{"compound": "Fm-3m Cu(100) on Pm-3m K3OI(100)", "method": "r2SCAN+rVV10 with HSE06 band edges", "remark": "this method failed a lab check: a barrier's change between two metals on one substrate", "electron barrier [eV]": 0.209, "hole barrier [eV]": 2.15}